Calculated properties

## rhombohedral PdAu [R-3m], +2.25% (10-10) biaxial strain
PET-MAD-S 1.6 (machine-learned potential) results
energy relative to the unstrained cell: 6.900 meV/atom
mean in-plane stress, positive in tension: 3.101 GPa

## hexagonal Cu6ZnGe [P-6m2], +0.8% (0001) biaxial strain
PET-OMAD-S (machine-learned potential) results
energy relative to the unstrained cell: 1.083 meV/atom
mean in-plane stress, positive in tension: 1.851 GPa

## orthorhombic MoNbAg2Al4 [Pmm2], -2.4% biaxial (100) strain at constant perpendicular cell length
PET-MAD-S 1.6 (machine-learned potential) results
energy relative to the unstrained cell: 18.34 meV/atom
mean in-plane stress, positive in tension: -7.994 GPa

## CdZn7Te8 [R3m], +2% biaxial strain in the (0001) plane
bond-order (force field) results
energy relative to the unstrained cell: 5.681 meV/atom
mean in-plane stress, positive in tension: 1.547 GPa

## NiAs-type titanium monosulphide, uniaxial [11-20] strain of +3%
PBEsol results
energy relative to the unstrained cell: 5.695 meV/atom
uniaxial stress, positive in tension: 4.744 GPa

## monoclinic hafnium(IV) chloride [P2/c], -1.5% (001) biaxial strain
LDA results
energy relative to the unstrained cell: 1.255 meV/atom
mean in-plane stress, positive in tension: -0.568 GPa

## rhombohedral Ti2CN [R-3m], -2% (0001) biaxial strain
GFN1-xTB (tight binding) results
energy relative to the unstrained cell: 10.75 meV/atom
mean in-plane stress, positive in tension: -9.646 GPa

## monoclinic NaLiW2O4 [C2/m], uniaxial [010] strain of +3%
PET-OMat-S (machine-learned potential) results
energy relative to the unstrained cell: 1.755 meV/atom
uniaxial stress, positive in tension: 1.167 GPa

## SnSiO4 [C2], +1% uniaxial strain along [001]
MACE-MPA-0 (machine-learned potential) results
energy relative to the unstrained cell: 0.260 meV/atom
uniaxial stress, positive in tension: 0.447 GPa

## monoclinic In5GaP2Sb4 [Cm], +1% (001) biaxial strain
PBE results
energy relative to the unstrained cell: 1.695 meV/atom
mean in-plane stress, positive in tension: 0.858 GPa

## monoclinic YSc4InN6 [Cm], +2% biaxial (100) strain at constant perpendicular cell length
PBEsol results
energy relative to the unstrained cell: 12.59 meV/atom
mean in-plane stress, positive in tension: 8.212 GPa

## tetragonal LiCuIn2Se4 [I-4], -2.4% (001) biaxial strain
PBE results
energy relative to the unstrained cell: 4.666 meV/atom
mean in-plane stress, positive in tension: -1.221 GPa

## orthorhombic HfZrN [Cmmm], -0.8% (100) biaxial strain
PBE results
remark: doubtful: it includes the strain energy of another functional's geometry
energy relative to the unstrained cell: 8.156 meV/atom

## rhombohedral AuCuSn2 [R3], +1% (0001) biaxial strain
PET-OMAD-S (machine-learned potential) results
energy relative to the unstrained cell: 1.661 meV/atom
mean in-plane stress, positive in tension: 1.298 GPa

## hexagonal TaWNi6 [P-6m2], -0.8% (0001) biaxial strain
EAM (force field) results
energy relative to the unstrained cell: 2.228 meV/atom
mean in-plane stress, positive in tension: -3.876 GPa

## InGa3As2Sb2 [Pm], +3.38% shear strain between [001] and [010]
SevenNet-0 (machine-learned potential) results
energy relative to the unstrained cell: 1.815 meV/atom
shear stress: 0.600 GPa

## monoclinic Cu4In3AlO8 [P2/m], uniaxial [001] strain of -0.5%
PBEsol results
energy relative to the unstrained cell: 0.244 meV/atom
uniaxial stress, positive in tension: -1.164 GPa

## monoclinic In2Ga2AsSb3 [Cm], +1.5% (001) biaxial strain
r2SCAN results
energy relative to the unstrained cell: 3.719 meV/atom
mean in-plane stress, positive in tension: 1.280 GPa

## monoclinic MnFe3 [P2/m], under +2.25% shear between [001] and [010]
PET-OMat-S (machine-learned potential) results
energy relative to the unstrained cell: 1.855 meV/atom
shear stress: 2.360 GPa

## rhombohedral ordered Mg0.5Hg0.5Se [R3m], -2% (10-10) biaxial strain
PET-OMat-S (machine-learned potential) results
energy relative to the unstrained cell: 4.496 meV/atom
mean in-plane stress, positive in tension: -1.264 GPa

## rhombohedral ordered Mg0.4Zn0.6O [R3m], +0.8% (0001) biaxial strain
PET-OMat-S (machine-learned potential) results
energy relative to the unstrained cell: 1.163 meV/atom
mean in-plane stress, positive in tension: 1.874 GPa

## monoclinic SnSi5Ge6 [Cm], uniaxial [100] strain of -1.2%
PBE results
energy relative to the unstrained cell: 1.532 meV/atom
uniaxial stress, positive in tension: -1.701 GPa

## orthorhombic AgGaSeS [I212121], -3% biaxial (001) strain at constant perpendicular cell length
PET-MAD-S 1.6 (machine-learned potential) results
energy relative to the unstrained cell: 17.46 meV/atom
mean in-plane stress, positive in tension: -4.348 GPa

## Fe5Co3Ni2 [Cmmm], +2% biaxial strain in the (001) plane, other dimensions held
PBEsol results
remark: doubtful
energy relative to the unstrained cell: 9.704 meV/atom

## ZrTiH2 [Pmmm], +2% biaxial strain in the (010) plane
PET-OMAD-S (machine-learned potential) results
energy relative to the unstrained cell: 4.245 meV/atom
mean in-plane stress, positive in tension: 3.062 GPa

## orthorhombic Hg4SeTe2S [Aem2], -0.75% (001) biaxial strain
SevenNet-0 (machine-learned potential) results
energy relative to the unstrained cell: 0.250 meV/atom
mean in-plane stress, positive in tension: -0.165 GPa

## trigonal HfMoCN [P3m1], +3% biaxial (0001) strain at constant perpendicular cell length
PET-OMat-S (machine-learned potential) results
energy relative to the unstrained cell: 36.09 meV/atom
mean in-plane stress, positive in tension: 16.29 GPa

## monoclinic Fe8Co5Ni3 [P2/m], -1.6% (001) biaxial strain
MACE-MPA-0 (machine-learned potential) results
remark: doubtful: it relaxed to a cell whose proportions differ from the given one's by over 8%
energy relative to the unstrained cell: 3.900 meV/atom
mean in-plane stress, positive in tension: -3.137 GPa

## NaAgO [I4/mmm], +2% uniaxial strain along [001]
PET-MAD-S 1.6 (machine-learned potential) results
energy relative to the unstrained cell: 1.570 meV/atom
uniaxial stress, positive in tension: 1.424 GPa

## Cd4Hg4Te7Se [P3m1], +1.6% biaxial strain in the (10-10) plane
SevenNet-l3i5 (machine-learned potential) results
energy relative to the unstrained cell: 2.893 meV/atom
mean in-plane stress, positive in tension: 0.806 GPa

## monoclinic Pt2NiCd [C2/m], -0.5% (010) biaxial strain
MACE-MPA-0 (machine-learned potential) results
energy relative to the unstrained cell: 0.592 meV/atom
mean in-plane stress, positive in tension: -1.231 GPa

## monoclinic InGaAl4N6 [Cm], +1.6% biaxial (100) strain at constant perpendicular cell length
PET-OMAD-S+D3(BJ) (machine-learned potential) results
energy relative to the unstrained cell: 7.574 meV/atom
mean in-plane stress, positive in tension: 6.556 GPa